{"compound": "orthorhombic Ga₄Ca₂Sr", "space_group": "Immm, No. 71", "system": "+2.4% biaxial strain in the (001) plane", "method": "r2SCAN meta-GGA", "remark": "doubtful: two programs disagree under PBEsol", "longest Ga–neighbour distance in the first coordination sphere [angstrom]": 2.539}
{"compound": "tetragonal AlCu₂Ta", "space_group": "P4/mmm, No. 123", "method": "PET-OMat-S (machine-learned potential)", "elastic constant C44 [GPa]": 120.1, "polycrystalline Poisson's ratio ν (Hill average)": 0.314, "longitudinal sound velocity vl (polycrystalline) [km s⁻¹]": 4.889, "speed of sound (shear waves, polycrystal) [km s⁻¹]": 2.548, "ΘD (elastic) [K]": 352.1}
{"compound": "Ga9NAs8", "space_group": "P31m", "method": "DFT (PBEsol)", "softest optical mode frequency at q = 0 (negative if unstable) [1/cm]": 53.40}
{"compound": "cinnabar (HgS)", "space_group": "P3221", "system": "+0.75% shear strain between [0001] and [1-100]", "experiment": "unstrained HgS (α (cinnabar, hexagonal), P3121): band gap = 2.0 eV", "method": "HSE06+D3", "computed bandgap energy [eV]": 2.58}